First-principles data

bixbyite indium(III) oxide, Mo_In–C_O complex, charge +1, on the In site with 6 O at 2.13 to 2.23 Å by r²SCAN (remark: such values missed their lab check) → O 1s binding energy shift relative to defect-free bulk in the initial-state approximation (single atom 2.2 Å from the defect centre) 0.87 eV, O 1s binding energy shift relative to defect-free bulk in the initial-state approximation (single atom 2.3 Å from the defect centre) 1.01 eV, initial-state O 1s BE shift vs. pristine bulk (one atom at 2.4 Å from the defect center, lower-valued of 2 distinct environments there) 0.40 eV, initial-state ΔE_B(O 1s) w.r.t. perfect crystal (one atom at r = 2.4 Å from defect center, higher-valued of 2 site types at this r) 0.91 eV, O 1s binding energy shift relative to defect-free bulk in the initial-state approximation (single atom 3.3 Å from the defect centre) 0.04 eV, O 1s binding energy shift relative to defect-free bulk in the initial-state approximation (single atom 3.5 Å from the defect centre) 0.35 eV
monoclinic HfO2 (P21/c), Nb on Hf's site next to interstitial N, charge 0, on the O site with 3 Hf at 2.04 to 2.14 Å by r²SCAN (remark: such values missed their lab check) → O 1s binding energy shift relative to defect-free bulk in the initial-state approximation (single atom 3.2 Å from the defect centre) -0.37 eV, O 1s binding energy shift relative to defect-free bulk in the initial-state approximation (single atom 3.3 Å from the defect centre) 0.00 eV, initial-state O 1s BE shift vs. pristine bulk (one atom at 3.4 Å from the defect center, lower-valued of 2 distinct environments there) -0.01 eV, initial-state ΔE_B(O 1s) w.r.t. perfect crystal (one atom at r = 3.4 Å from defect center, higher-valued of 2 site types at this r) 0.14 eV, O 1s binding energy shift relative to defect-free bulk in the initial-state approximation (single atom 3.7 Å from the defect centre) 0.06 eV, O 1s binding energy shift relative to defect-free bulk in the initial-state approximation (single atom 4.8 Å from the defect centre) 0.14 eV